DFT results

crystal, symmetry, functional, formation energy from the elements [eV/atom]
tetragonal HfSnSi2O8, I-4m2, SevenNet-l3i5+D3(BJ) (machine-learned potential), -2.7